First-principles data

Within HSE, a (100)-oriented Na2Fe2OSe2 surface in No. 139 (8.0 Å slab) is found to have a net spin moment of 1.1 Bohr magnetons per atom.
Within DFT-LDA, intermetallic MnPd in No. 123 (remark: not the ground state) is found to have a net spin moment of 2.1 Bohr magnetons per atom.
a (001)-oriented orthorhombic perovskite calcium ruthenium trioxide surface (5.3 Å slab) was studied in r2SCAN+rVV10, where its net spin moment equals 0.4 Bohr magnetons per atom.
Within HSE, BaSr2Fe2PbO9 in No. 164 is found to have a net spin moment of 0.5 Bohr magnetons per atom.
Within mBEEF, the samarium cobalt boride SmCo2B2 in No. 139 is found to have a net spin moment of 1.1 Bohr magnetons per atom.
Within r²SCAN, a (100)-oriented intermetallic FeRhNi2 surface in No. 139 (5.3 Å slab) is found to have a net spin moment of 1.5 Bohr magnetons per atom.
Within DFT-LDA, the (001) surface of CoGaGe in P4/nmm (10.9 Å film) is found to have a net spin moment of 0.1 Bohr magnetons per atom.
The (001) surface of CuCo2As2O8 in P-1 (12.4 Å film) was studied in r2SCAN+rVV10, where its net spin moment equals 0.5 Bohr magnetons per atom.
Within r²SCAN, a nanosheet of iron niobium sulfide FeNb2S6 in No. 12 (1 layer thick) is found to have a net spin moment of 0.3 Bohr magnetons per atom.
the chromium rhodium telluride CrRh2Te4 in No. 12 was studied in GGA-PBEsol, where its net spin moment equals 0.4 Bohr magnetons per atom.
A (001)-oriented surface of gadolinium zirconium oxide Gd2ZrO5 in No. 63 (16.3 Å slab) was studied in TASK, where its net spin moment equals 1.8 Bohr magnetons per atom.
Within EV93, Ca2MnTaO6 in P21/m is found to have a net spin moment of 0.4 Bohr magnetons per atom.
Within r2SCAN+rVV10, a (11-20)-oriented KMnSbI6 surface in No. 149 (3.8 Å slab) is found to have a net spin moment of 0.6 Bohr magnetons per atom.
intermetallic WCo2 in No. 227 was studied in r2SCAN+rVV10, where its net spin moment equals 1.3 Bohr magnetons per atom.
Within WC, a (110)-oriented intermetallic Rh4Co5 surface in No. 139 (10.8 Å slab) is found to have a net spin moment of 1.2 Bohr magnetons per atom.
Within HSE, a (100)-oriented intermetallic RuCo2Ni3Al6 surface in No. 10 (6.0 Å slab) is found to have a net spin moment of 0.4 Bohr magnetons per atom.
Within rVV10, the titanium gallium oxide TiGa3O6 in No. 146 is found to have a net spin moment of 0.1 Bohr magnetons per atom.
Within HSE, intermetallic NiPt5Al2 in No. 139 is found to have a net spin moment of 0.2 Bohr magnetons per atom.
Within GGA-PBEsol, the (001) surface of Pt5NiCu6 in Immm (11.4 Å film) is found to have a net spin moment of 0.1 Bohr magnetons per atom.
Within HSE06+D3(BJ), the vanadium selenide VSe5 in No. 63 is found to have a net spin moment of 0.2 Bohr magnetons per atom.
Within GGA-PBEsol, a (010)-oriented double perovskite La2NiTiO6 surface (5.5 Å slab) is found to have a net spin moment of 0.2 Bohr magnetons per atom.
the tantalum vanadium sulfide Ta3V2S8 in No. 12 was studied in r²SCAN, where its net spin moment equals 0.2 Bohr magnetons per atom.
Within GGA-PBEsol, intermetallic ScNi5 in No. 191 is found to have a net spin moment of 0.2 Bohr magnetons per atom.
Within r²SCAN, a (111) film of VPd3 (about 11 Å thick, with Pt for the outermost Pd) is found to have a net spin moment of 0.3 Bohr magnetons per atom.
A film, in (100) orientation, of intermetallic Ir2CoNi (thickness ≈ 7 Å, Pt substituted for the outermost Co) was studied in GGA-PBEsol, where its net spin moment equals 0.1 Bohr magnetons per atom.
Within HSE, a (100)-oriented intermetallic FePd3 surface in No. 139 (7.7 Å slab) is found to have a net spin moment of 1.0 Bohr magnetons per atom.
Within r²SCAN, ZrNi8 in I4/mmm is found to have a net spin moment of 0.4 Bohr magnetons per atom.
Within PBEsol+SOC, a (110)-oriented intermetallic GdAu2In surface in No. 225 (4.9 Å slab) is found to have a net spin moment of 1.8 Bohr magnetons per atom.
Fe4Ir4Mn4Al3Ga in No. 215 was studied in r²SCAN, where its net spin moment equals 1.7 Bohr magnetons per atom.
Within TASK, a film, in (010) orientation, of magnesium osmium oxide MgOsO4 (approximately 13 Å in thickness, {110}-oriented in the parent tetragonal frame, selenium in place of the outermost oxygen) is found to have a net spin moment of 0.2 Bohr magnetons per atom.
Within r²SCAN, intermetallic UPtAu4 in No. 216 is found to have a net spin moment of 0.4 Bohr magnetons per atom.
A (11-20)-oriented surface of chromium diboride (CrB2) in No. 166 (5.8 Å slab) was studied in GGA-PBEsol, where its net spin moment equals 0.1 Bohr magnetons per atom.